Computed values

rev-vdW-DF2 predicts that an ordered monolayer of the sulfonic acid C8H18O3S (R-SO3H → RSO3* + H*, R = octyl, H* on a surface anion) on bare β-Ga2O3(010) (4.37 molecules per nm², 3 per cell) has a number of gauche defects in the chains of 0 per cell, an average number of bonds to the surface of 1.33 per molecule and an average O–Ga bond length (molecule–surface) of 1.97 Å.

PBEsol predicts that the band of the bend of OH bonded to Si (mixed with the Si-O stretch of OH bonded to Si; motion of the slab's own bonds; 2 modes per cell) at the reacting site before the step O-H* + Mo(NtBu)2(NMe2)2 → O-Mo(NtBu)2(NMe2)* + HNMe2 on hydroxylated (101) face of α-cristobalite SiO₂ with 4.9 OH nm⁻² present as single silanols (1.6 nm² supercell) (remark: such values missed their lab check in r2SCAN+rVV10) has a harmonic vibrational frequency (intensity-weighted average) of 991 cm⁻¹.

r²SCAN predicts that a Zn atom (bonded to 5 O at 1.90 to 2.48 Å) in amorphous oxide of In and Zn in the atomic ratio 2:1 (non-defective cell, melt-quench realization 4) (remark: such values missed their lab check; a learned potential made the glass) has a C_Q (e²qQ/h) of ⁶⁷Zn of 46.3 MHz and an asymmetry parameter η of the electric field gradient tensor of 0.61.

r²SCAN molecular dynamics predicts that the recoil ejection of SiF from the surface of (111)-oriented Si slab terminated with one Cl per top atom and then given 5.2 F-for-Cl substitutions per nm² (COM kick to SiF along the outward normal, E_recoil = 7.684 eV, 3 Si-Si bonds to slab, group's Si at depth 2.06 Å from topmost atom, A_cell = 1.15 nm², T = 0 K, one run) has a maximum atomic displacement in the slab as the SiF clears the surface of 0.40 Å.

ωB97M-V//ωB97X-D3(BJ) predicts that the gas-phase reaction RuCp2 + Si(OH)(OSiH3)3 → RuCp(OH) + Si(OSiH3)3(cyclo[CHCHCHCHCH]) (second reactant: a molecular model of a lone silanol; surface modeled: silica) (remark: not checked against measurements; another of the model's groups binds in the highest saddle, which may lie too low) has an enthalpy of the singlet transition state for step 1 of 2 relative to the separated reactants at 298 K of 217.3 kJ/mol.

LAK on r²SCAN geometries gives an In atom (bonded to 5 O; 3.95 Å from the defect) at an O vacancy with one H 3.7 Å away (charge +1; as H on metal; the missing O was bonded to 3 In and 1 Zn; the metals nearest to the vacant site are Zn at 1.6 Å, In at 2.1 Å, In at 2.6 Å, Zn at 3.0 Å and In at 3.0 Å) in amorphous mixed oxide of indium, gallium and zinc in the atomic proportions 5:1:3 (remark: such values missed their lab check, which had only other elements; a learned potential made the glass) a nuclear quadrupole interaction constant C_Q(¹¹⁵In) of 216 MHz.

PW6B95-D3(BJ)//ωB97X-D3(BJ) gives the gas-phase oxidative addition RhCl3 + CH3CH2I → Rh(C2H5)Cl3I (remark: the same calculation in ωB97M-V missed its lab check on activation energies; a ground state's spin is unsure; backside and radical paths weren't searched) a H(TS) − H(separated reactants) at 298 K on the triplet (S = 1) surface of 12.3 kJ/mol.

r²SCAN gives cleavage along the (311) plane of C (Fd3̄m) (cut across the 0.80 Å interlayer gap) (remark: not checked against measurements) a Griffith work of fracture after relaxation in a 1×1 in-plane cell (both fracture surfaces together) of 12.81 J/m^2, a sum of the unrelaxed surface energies of the two cleavage faces (γ1 + γ2) of 15.69 J/m^2, a peak tensile stress in unrelaxed cleavage of 189.1 GPa, an opening displacement at peak traction of 0.55 Å and an unrelaxed cleavage energy per broken bond of 3.43 eV.

RPBE predicts that a single Co atom adsorbed on a pseudomorphic Re bilayer on Ru(0001) (remark: the same calculation in r2SCAN+rVV10 missed its lab check on metal adatoms; the added element's arrangement is assumed) has an adatom binding energy relative to the free atom (negative = bound) of -3.663 eV.

r²SCAN+rVV10 gives the reaction O-AlMe(OiPr)* + O3 → O-AlMe(OCMe2-OOOH)* (oxidant's insertion; following O-H* + AlMe2(OiPr) → O-AlMe(OiPr)* + CH4; the grafted Al is bonded to one O and one OH of the surface) on hydroxylated α-Al₂O₃(0001) with 15.3 bridging OH/nm² (surface cell area 1.37 nm²) a TS distance between the C and O atoms that become bonded of 3.87 Å, a TS distance between the H and O atoms that become bonded of 1.51 Å, a d(C–H) at the TS (bond cleaved) of 1.19 Å and a νi(TS), lower bound of 65 cm⁻¹.

optB88-vdW//rev-vdW-DF2 gives dissociation of adsorbed cyclo[C(CHCH₂)CHCHCHCH] into adsorbed cyclo[C(CHCH)CHCHCHCH] and adsorbed H on the Ni/Si-terminated NiSi(010) slab (axis convention b < a < c) (remark: not checked against measurements) a reaction energy with each species adsorbed separately of 0.59 eV.

a mean-field microkinetic model on optB88-vdW//rev-vdW-DF2 (worse than guessing on published processes) gives thermal (non-plasma) ALD of cobalt on Co(0001): Co(Me-amd)2 followed by NH₃ (doses: 10 Pa for 2 s then 100 Pa for 10 s, with 5 s purges, Me-amd: N,N'-dimethylacetamidinate) (remark: this model missed its lab check; the model has no sink for the precursor's carbon, so any that stays limits growth; saturation is unsure, as dense layers rebuild the surface; no growth of Co, with solid C favoured; that may be false, as this functional puts deposition too far uphill) a net Co GPC at 100 °C of 0.00 atoms/nm² and a net Co GPC at 200 °C of 0.00 atoms/nm².

RPBE on r²SCAN geometries gives the Re_Ta defect in TaN (P6̄2m) (lowest-energy inequivalent site) (remark: not checked against measurements; may not be converged with the cell's size) a solution energy of Re relative to bulk Re and bulk Ta of 3.09 eV.

LC-ωPBE-D3(BJ)/SMD//B3LYP-D4 with no outer waters gives the aqueous conversion of [CeCl2(OH)(H2O)4]⁺ (pentagonal bipyramidal, singlet) to [CeCl2(OH)(H2O)3]⁺ (octahedral, singlet) (H₂O(l) used to balance the equation) (remark: not checked against measurements) a Gibbs energy change under standard-state conditions at 25 °C of 14.4 kJ/mol.

BEEF-vdW on rescaled rev-vdW-DF2 geometries predicts that subsurface interstitial P under the stepped Rh(211) surface (1.4 P atoms/nm², most stable site 2.15 to 4.3 Å deep) (remark: the same calculation in rev-vdW-DF2 missed its lab check on pure metals; a host atom moved far off its site; metastable, as a structure with a displaced host atom lies lower) has a reaction energy ΔE for PH₃(g) → absorbed P + 3/2 H₂(g) (ΔE < 0 exothermic) of 0.35 eV and a relative energy vs. surface P of 3.00 eV.

PW6B95-D3(BJ)//ωB97X-D3(BJ) gives the gas-phase reaction Hf(MeCp)2(CH3)2 + HOSiH2OSiH2OH → Hf(OSiH2OSiH2OH)(MeCp)2(CH3) + CH4 (path: direct proton transfer from the second OH; second reactant: a molecular model of a pair of neighbouring silanols; surface modeled: silica) (remark: not checked against measurements) an enthalpy of the singlet transition state for step 2 of 2 relative to the separated reactants at 298 K of -142.3 kJ/mol.